## Mo3Si (Pm-3n)
r2SCAN results
K0: 264 GPa